Simulation summary

clean InP(111)A-2×2, reaction Sb(CH3)3(g) → Sb(CH3)2* + CH3* (dissociative adsorption; Sb(CH3)2 goes to the P atom and CH3 to the In atom) at two bonded surface atoms (bare In and bare P), 1.80 nm² cell | transition-state theory on rev-vdW-DF2//r2SCAN+rVV10 (remark: r2SCAN+rVV10 missed its lab check on barriers; a higher saddle may lie on the way; a spin crossing wasn't calculated; its electronic state is in doubt; the path was followed in a higher electronic state) | log10 of the rate of crossing the barrier in s⁻¹ (from the gas at 1 Torr, per free site, 400 °C) -7.5 | log10 of the rate of crossing the barrier in s⁻¹ (from the gas at 1 Torr, per free site, 550 °C) -6.0 | log10 of the rate of crossing the barrier in s⁻¹ (from the gas at 1 Torr, per free site, 700 °C) -4.9 | log10 of the rate constant of crossing the barrier in s⁻¹ (from the adsorbed state, 400 °C) 0.1 | log10 of the rate constant of crossing the barrier in s⁻¹ (from the adsorbed state, 550 °C) 2.2 | log10 of the rate constant of crossing the barrier in s⁻¹ (from the adsorbed state, 700 °C) 3.7
F-covered α-cristobalite SiO2(101), 4.9 F per nm², ligand transfer F* + GaCl3 → Cl* + GaFCl2, which hands Cl to a top Si atom (originally bonded to 3 O and 1 F), lateral cell area of 1.63 nm² | transition-state theory on ωB97M-V//r2SCAN+rVV10 with a CCSD(T) cluster correction (remark: r2SCAN+rVV10 missed its lab check on barriers; a higher saddle may lie on the way; the products lie above the transition state) | log10 of the rate of crossing the barrier in s⁻¹ (from the gas at 1 Torr, per free site, 150 °C) -10.4 | log10 of the rate of crossing the barrier in s⁻¹ (from the gas at 1 Torr, per free site, 250 °C) -8.3 | log10 of the rate of crossing the barrier in s⁻¹ (from the gas at 1 Torr, per free site, 350 °C) -6.8 | log10 of the rate constant of crossing the barrier in s⁻¹ (from the adsorbed state, 150 °C) -4.0 | log10 of the rate constant of crossing the barrier in s⁻¹ (from the adsorbed state, 250 °C) -0.9 | log10 of the rate constant of crossing the barrier in s⁻¹ (from the adsorbed state, 350 °C) 1.2
otherwise bare GaP(110) surface, reaction AsH3(g) + CH3* → AsH2* + CH4(g) (exchange with a surface group; the molecule's H atom bonds to the surface group's C atom, and the rest of the molecule stays on the surface) at a surface Ga atom, with H bound to one P next to the site, in a cell of 1.25 nm² | transition-state theory on HSE06-D3(BJ)//r2SCAN+rVV10 (remark: not checked against measurements) | log10 of the rate of crossing the barrier in s⁻¹ (from the gas at 1 Torr, per free site, 400 °C) 0.6 | log10 of the rate of crossing the barrier in s⁻¹ (from the gas at 1 Torr, per free site, 550 °C) 0.8 | log10 of the rate of crossing the barrier in s⁻¹ (from the gas at 1 Torr, per free site, 700 °C) 0.9 | log10 of the rate constant of crossing the barrier in s⁻¹ (from the adsorbed state, 400 °C) 4.2 | log10 of the rate constant of crossing the barrier in s⁻¹ (from the adsorbed state, 550 °C) 5.6 | log10 of the rate constant of crossing the barrier in s⁻¹ (from the adsorbed state, 700 °C) 6.5
β-phase Si3N4 (0001) surface functionalized with NH2 at 6.0 groups/nm² and NH at 6.0 groups/nm², etch step (*N)SiF3 + PF3(g) → *N(PF2) + SiF4(g) (PF3 breaking the last Si-N back bond; once the site has reacted with 2 HF), periodic slab with a lateral area of 1.50 nm² | transition-state theory on rev-vdW-DF2//r2SCAN+rVV10 (remark: r2SCAN+rVV10 missed its lab check on barriers) | log10 of the rate of crossing the barrier in s⁻¹ (from the gas at 1 Torr, per free site, 25 °C) -24.8 | log10 of the rate of crossing the barrier in s⁻¹ (from the gas at 1 Torr, per free site, 250 °C) -13.9 | log10 of the rate of crossing the barrier in s⁻¹ (from the gas at 1 Torr, per free site, 600 °C) -7.9 | log10 of the rate constant of crossing the barrier in s⁻¹ (from the adsorbed state, 25 °C) -18.1 | log10 of the rate constant of crossing the barrier in s⁻¹ (from the adsorbed state, 250 °C) -5.7 | log10 of the rate constant of crossing the barrier in s⁻¹ (from the adsorbed state, 600 °C) 1.0
unpassivated RuAl(110) surface, etch step CH3F(g) → CH (on 2 Al and 2 Ru) + F (on 1 Al) + 2 H (each on 1 Al and 2 Ru) (CH3F breaking its C-F bond), lateral cell area of 1.00 nm² | transition-state theory on RPBE//r2SCAN+rVV10 (remark: not checked against measurements; its electronic state is in doubt; other bonds change too; r2SCAN+rVV10's magnetism here may be an artefact; the saddle may be that of another motion) | log10 of the rate of crossing the barrier in s⁻¹ (from the gas at 1 Torr, per free site, 25 °C) -8.7 | log10 of the rate of crossing the barrier in s⁻¹ (from the gas at 1 Torr, per free site, 250 °C) -3.8 | log10 of the rate of crossing the barrier in s⁻¹ (from the gas at 1 Torr, per free site, 600 °C) -0.9
Si(110), with one H on each top Si atom, etch step H2O2(g) → H2O (near the surface, with no covalent bond to it) + O (on the site's own Si and its neighbour H), with the surface's Si-H (the named bond) parted (the first reaction of H2O2 near the Si-H end group's bond of (*Si)(*SiH)2SiH), 1.25 nm² cell | transition-state theory on r2SCAN+rVV10 (remark: this method missed its lab check on barriers; another bond may react more easily) | log10 of the rate of crossing the barrier in s⁻¹ (from the gas at 1 Torr, per free site, 25 °C) -5.9 | log10 of the rate of crossing the barrier in s⁻¹ (from the gas at 1 Torr, per free site, 250 °C) -2.0 | log10 of the rate of crossing the barrier in s⁻¹ (from the gas at 1 Torr, per free site, 600 °C) 0.4 | log10 of the rate constant of crossing the barrier in s⁻¹ (from the adsorbed state, 25 °C) 0.0 | log10 of the rate constant of crossing the barrier in s⁻¹ (from the adsorbed state, 250 °C) 5.1
clean Ge(001)-(2×1) surface, reaction Ge2H6(g) → Ge2H5* + H* (dissociative adsorption; Ge2H5 goes to the Sn atom and H to the Ge atom) at neighbouring atoms of two dimers in one row (bare Ge and bare Sn), 2.56 nm² slab cell | transition-state theory on r2SCAN+rVV10 (remark: this method missed its lab check on barriers) | log10 of the rate of crossing the barrier in s⁻¹ (from the gas at 1 Torr, per free site, 300 °C) 1.1 | log10 of the rate of crossing the barrier in s⁻¹ (from the gas at 1 Torr, per free site, 400 °C) 1.2 | log10 of the rate of crossing the barrier in s⁻¹ (from the gas at 1 Torr, per free site, 500 °C) 1.3 | log10 of the rate constant of crossing the barrier in s⁻¹ (from the adsorbed state, 300 °C) 7.5 | log10 of the rate constant of crossing the barrier in s⁻¹ (from the adsorbed state, 400 °C) 8.2 | log10 of the rate constant of crossing the barrier in s⁻¹ (from the adsorbed state, 500 °C) 8.7
amorphous InGaZnO4 with a surface OH density of 6.9 nm⁻², reaction O-H* + SiH2Cl2 → O-SiH2Cl* + HCl (first ligand exchange), periodic cell with a 1.16 nm² cross section | transition-state theory on HSE06-D3(BJ)//r2SCAN+rVV10 (remark: r2SCAN+rVV10 missed its lab check on barriers; a higher saddle may lie on the way; one patch of a glass that a learned potential made) | log10 of the rate of crossing the barrier in s⁻¹ (from the gas at 1 Torr, per free site, 300 °C) 4.2 | log10 of the rate of crossing the barrier in s⁻¹ (from the gas at 1 Torr, per free site, 400 °C) 3.8 | log10 of the rate constant of crossing the barrier in s⁻¹ (from the adsorbed state, 100 °C) 4.2 | log10 of the rate constant of crossing the barrier in s⁻¹ (from the adsorbed state, 200 °C) 6.2 | log10 of the rate constant of crossing the barrier in s⁻¹ (from the adsorbed state, 300 °C) 7.4 | log10 of the rate constant of crossing the barrier in s⁻¹ (from the adsorbed state, 400 °C) 8.3
clean GaSb(110), reaction H2Se(g) → SeH* + H* (dissociative adsorption; SeH goes to the Ga atom and H to the Sb atom) at two bonded surface atoms (bare Ga and bare Sb), 1.58 nm² cell | transition-state theory on RPBE//r2SCAN+rVV10 (remark: r2SCAN+rVV10 missed its lab check on barriers) | log10 of the rate of crossing the barrier in s⁻¹ (from the gas at 1 Torr, per free site, 400 °C) -2.3 | log10 of the rate of crossing the barrier in s⁻¹ (from the gas at 1 Torr, per free site, 550 °C) -1.4 | log10 of the rate of crossing the barrier in s⁻¹ (from the gas at 1 Torr, per free site, 700 °C) -0.8
clean GaAs(110), reaction H2S(g) → SH* + H* (dissociative adsorption; SH goes to the Ga atom and H to the As atom) at two bonded surface atoms (bare Ga and bare As), 1.35 nm² cell | transition-state theory on r2SCAN+rVV10 (remark: this method missed its lab check on barriers) | log10 of the rate of crossing the barrier in s⁻¹ (from the gas at 1 Torr, per free site, 400 °C) 1.3 | log10 of the rate of crossing the barrier in s⁻¹ (from the gas at 1 Torr, per free site, 550 °C) 1.6 | log10 of the rate of crossing the barrier in s⁻¹ (from the gas at 1 Torr, per free site, 700 °C) 1.7 | log10 of the rate constant of crossing the barrier in s⁻¹ (from the adsorbed state, 400 °C) 6.1 | log10 of the rate constant of crossing the barrier in s⁻¹ (from the adsorbed state, 550 °C) 7.4 | log10 of the rate constant of crossing the barrier in s⁻¹ (from the adsorbed state, 700 °C) 8.3
Ge(111), with one H on each top Ge atom, etch step (*Ge)3Ge(OCH3) + HF(g) → (*Ge)2GeF(OCH3) + *GeH (HF breaking the Ge-Ge back bond), 1.25 nm² cell | transition-state theory on ωB97M-V//r2SCAN+rVV10 (remark: r2SCAN+rVV10 missed its lab check on barriers) | log10 of the rate of crossing the barrier in s⁻¹ (from the gas at 1 Torr, per free site, 25 °C) -26.2 | log10 of the rate of crossing the barrier in s⁻¹ (from the gas at 1 Torr, per free site, 250 °C) -13.6 | log10 of the rate of crossing the barrier in s⁻¹ (from the gas at 1 Torr, per free site, 600 °C) -6.8 | log10 of the rate constant of crossing the barrier in s⁻¹ (from the adsorbed state, 25 °C) -25.0 | log10 of the rate constant of crossing the barrier in s⁻¹ (from the adsorbed state, 250 °C) -8.9 | log10 of the rate constant of crossing the barrier in s⁻¹ (from the adsorbed state, 600 °C) -0.2
bare InAs film surface, (110) orientation, reaction H2O → OH* + H* (dissociative adsorption), 1.57 nm² slab cell | transition-state theory on ωB97M-V//r2SCAN+rVV10 (remark: r2SCAN+rVV10 missed its lab check on barriers) | log10 of the rate of crossing the barrier in s⁻¹ (from the gas at 1 Torr, per free site, 200 °C) -6.0 | log10 of the rate of crossing the barrier in s⁻¹ (from the gas at 1 Torr, per free site, 300 °C) -4.5 | log10 of the rate of crossing the barrier in s⁻¹ (from the gas at 1 Torr, per free site, 400 °C) -3.4 | log10 of the rate constant of crossing the barrier in s⁻¹ (from the adsorbed state, 100 °C) -8.4 | log10 of the rate constant of crossing the barrier in s⁻¹ (from the adsorbed state, 200 °C) -3.9 | log10 of the rate constant of crossing the barrier in s⁻¹ (from the adsorbed state, 300 °C) -1.0
(010)-oriented β-Ga2O3 with a hydroxylated surface, 5.8 terminal and 5.8 bridge-bonded OH per nm², reaction O-InMe(dmp)* + H2O → O-In(OH)(dmp)* + CH4 (co-reactant's ligand exchange; following O-H* + InMe2(dmp) → O-InMe(dmp)* + CH4; the grafted In is bonded to two OH of the surface; dmp = 3-dimethylaminopropyl), 1.37 nm² slab cell | transition-state theory on ωB97M-V//r2SCAN+rVV10 (remark: r2SCAN+rVV10 missed its lab check on barriers; a higher saddle may lie on the way; the barrier may be largely the molecule's release from another site) | log10 of the rate of crossing the barrier in s⁻¹ (from the gas at 1 Torr, per free site, 100 °C) -8.0 | log10 of the rate of crossing the barrier in s⁻¹ (from the gas at 1 Torr, per free site, 200 °C) -6.1 | log10 of the rate of crossing the barrier in s⁻¹ (from the gas at 1 Torr, per free site, 300 °C) -4.8 | log10 of the rate of crossing the barrier in s⁻¹ (from the gas at 1 Torr, per free site, 400 °C) -3.9 | log10 of the rate constant of crossing the barrier in s⁻¹ (from the adsorbed state, 100 °C) -7.1 | log10 of the rate constant of crossing the barrier in s⁻¹ (from the adsorbed state, 200 °C) -3.1
4H-polytype SiC(11-20) otherwise covered by H, reaction H(g) + CH3* → CH4(g) (abstraction by a radical) at a surface Si atom, H* on an C next to the site, 1.07 nm² cell | transition-state theory on HSE06-D3(BJ)//r2SCAN+rVV10 with a CCSD(T) cluster correction (remark: r2SCAN+rVV10 missed its lab check on barriers) | log10 of the rate of crossing the barrier in s⁻¹ (from the gas at 1 Torr, per free site, 1100 °C) 1.2 | log10 of the rate of crossing the barrier in s⁻¹ (from the gas at 1 Torr, per free site, 1350 °C) 1.8 | log10 of the rate of crossing the barrier in s⁻¹ (from the gas at 1 Torr, per free site, 1600 °C) 2.3
hydroxylated m-HfO2(001) with 7.6 bridging OH per nm², reaction O-AlMeCl* + H2O → O-AlCl(OH)* + CH4 (co-reactant's ligand exchange; following O-H* + AlMe2Cl → O-AlMeCl* + CH4; the grafted Al is bonded to two O and one OH of the surface), periodic cell with a 1.06 nm² cross section | transition-state theory on HSE06-D3(BJ)//r2SCAN+rVV10 (remark: r2SCAN+rVV10 missed its lab check on barriers; the barrier may be largely the molecule's release from another site) | log10 of the rate of crossing the barrier in s⁻¹ (from the gas at 1 Torr, per free site, 200 °C) 0.9 | log10 of the rate of crossing the barrier in s⁻¹ (from the gas at 1 Torr, per free site, 300 °C) 1.0 | log10 of the rate of crossing the barrier in s⁻¹ (from the gas at 1 Torr, per free site, 400 °C) 1.2 | log10 of the rate constant of crossing the barrier in s⁻¹ (from the adsorbed state, 100 °C) -0.9 | log10 of the rate constant of crossing the barrier in s⁻¹ (from the adsorbed state, 200 °C) 2.0 | log10 of the rate constant of crossing the barrier in s⁻¹ (from the adsorbed state, 300 °C) 3.9
diamond(100)-(2×1):H, one H per dimer carbon atom, etch step (*C)2(*CH)CH + HF(g) → (*C)2CHF + *CH2 (HF breaking the C-C dimer bond), periodic slab with a lateral area of 1.01 nm² | transition-state theory on rev-vdW-DF2//r2SCAN+rVV10 (remark: r2SCAN+rVV10 missed its lab check on barriers) | log10 of the rate of crossing the barrier in s⁻¹ (from the gas at 1 Torr, per free site, 25 °C) -37.3 | log10 of the rate of crossing the barrier in s⁻¹ (from the gas at 1 Torr, per free site, 250 °C) -19.7 | log10 of the rate of crossing the barrier in s⁻¹ (from the gas at 1 Torr, per free site, 600 °C) -10.3 | log10 of the rate constant of crossing the barrier in s⁻¹ (from the adsorbed state, 25 °C) -30.6